First-principles data

- MgNi8Co3(PO4)8 (P1): r²SCAN+U bulk modulus 108 GPa
- Sc2VTe4 (No. 12): r²SCAN shear modulus 31 GPa, Young's modulus 76 GPa